| Compound | Space group | System | Method | Remark | Result | observed |
|---|---|---|---|---|---|---|
| magnesium tungsten nitride Mg3WN4 | Cmcm, no. 63 | - | r2SCAN meta-GGA | - | volume 13 Å3/atom | - |
| thallium manganese fluoride Tl2MnF6 | F-43m, no. 216 | - | PBE+U | - | largest site-resolved magnetic moment 4.21 μ_B; saturation magnetic polarisation J_s 0.00 T; magnetic energy difference ΔE = E_other − E_FM (lowest-energy other order) -23 meV per magnetic atom | - |
| Ba2PbTeO6 | C2/m, no. 12 | - | HSE06 hybrid DFT | - | calculated E_g (direct) 4.09 eV; ρ 7.23 g/cm³; E_hull (compound itself excluded from the hull) -13 meV per atom | - |
| lanthanum iron oxide La2FeO5 | P2_1/m, no. 11 | - | r²SCAN+U | the magnetic order is undecided | net magnetization 0.5 Bohr magnetons per atom | - |
| lithium zinc oxide Li6Zn5O8 | Pmm2, no. 25 | - | r2SCAN meta-GGA | - | volume 10 Å3/atom | - |
| CuFe5O8 | R-3m | - | r2SCAN meta-GGA | - | ρ 5.37 g/cm³; cohesive energy per atom 5.09 eV/atom; total DOS at the Fermi energy 0.428 per eV per atom | - |
| sodium cobalt oxide Na2CoO3 | Cmc2_1, no. 36 | - | r²SCAN+rVV10 | - | volume 14 Å3/atom | - |
| Rb3Gd2O5 | P2/m | - | r2SCAN meta-GGA | - | ρ 5.88 g/cm³; E_hull (compound itself excluded from the hull) 27 meV per atom; cohesive energy per atom 4.94 eV/atom | - |
| tantalum iodide TaI5 | P6_3/mmc, no. 194 | - | optB86b-vdW | - | volume 47 Å3/atom | - |
| V-phase Sc2AlSi2 | - | - | DFT (PBE) | - | net magnetization 0.0 Bohr magnetons per atom | - |
| K4CrSe2Cl3 | R-3m, no. 166 | compare: mixture | DFT (PBEsol) | - | V_0 (PBEsol) 26.20 Å3/atom; PBEsol formation energy -1.470 eV/atom; largest magnetic moment on any atom in GGA-PBEsol 2.98 μ_B | - |
| hafnium tantalum iridium boride HfTaIr4B4 | P1, no. 1 | - | r2SCAN meta-GGA | - | volume 12 Å3/atom | - |
| cobalt titanium chloride Co2TiCl7 | P2/c, no. 13 | - | r²SCAN+U+rVV10 | - | E_form -1.4 eV/atom | - |
| uranium molybdenum boride UMoB4 | Cmmm, no. 65 | - | r2SCAN meta-GGA | - | E_form -0.6 eV/atom | - |
| magnesium indium selenide MgIn2Se4 | P2_1/m, no. 11 | - | r2SCAN meta-GGA | - | E_form -0.9 eV/atom | - |
| cesium manganese vanadium fluoride Cs2MnVF6 | P4/mmm, no. 123 | - | r²SCAN+U | - | volume 16 Å3/atom | - |
| AuTeI3 | C2/m, no. 12 | - | HSE06 hybrid DFT | - | calculated bandgap 1.7 eV | - |
| CoPS | P21/c | - | r2SCAN meta-GGA | - | ρ 5.02 g/cm³; E_hull (compound itself excluded from the hull) -93 meV per atom; cohesive energy per atom 4.30 eV/atom | CoPS (pyrite-type derivative, tetragonal): density 5.08 g/cm³ (298 K, X-ray density) |
| α-CoSO4 | - | - | r2SCAN meta-GGA | - | largest site-resolved magnetic moment 2.57 μ_B; saturation magnetic polarisation J_s 0.00 T; magnetic energy difference ΔE = E_other − E_FM (lowest-energy other order) -12 meV per magnetic atom | ordered moment 3.3 μB (α, for Co, 4.2 K) |
| strontium niobium molybdenum oxide Sr2NbMoO6 | P2_1/c, no. 14 | element: Mo | PBEsol+U+V (U and V by linear response) | - | maximum atomic moment m_max within PBEsol+U+V 1.56 μ_B | - |
| Ti2RhIrBi2 intermetallic | P-4m2, no. 115 | compare: mixture | RPBE | - | V_0 (RPBE) 21.20 Å3/atom; RPBE enthalpy of formation ΔH_f at 0 K -0.462 eV/atom | - |
| lithium nickel manganese oxide LiNi2MnO4 | C2/c, no. 15 | - | r²SCAN+U | - | largest site-resolved magnetic moment 3.43 μ_B; saturation magnetic polarisation J_s 0.00 T; magnetic energy difference ΔE = E_other − E_FM (lowest-energy other order) -2 meV per magnetic atom | - |
| BeCN2 | R3m, no. 160 | - | r²SCAN+rVV10 | - | net magnetization 0.0 Bohr magnetons per atom | - |
| ZnSO4 | I-4, no. 82 | - | evGW0 | - | calculated bandgap 8.9 eV | - |